Crystal, Space group, System, Method, Result
ordered Ge2Sn0.5Si0.5N4, R3m, +1% biaxial strain in the (0001) plane, revPBE, orientationally averaged effective hole mass (harmonic average) 0.762 m₀; strain energy 3.326 meV atom⁻¹; half-trace of the in-plane stress tensor (compression negative) 4.914 GPa
GeSb2S4, R3m, -, rVV10, calculated energy gap 0.2 eV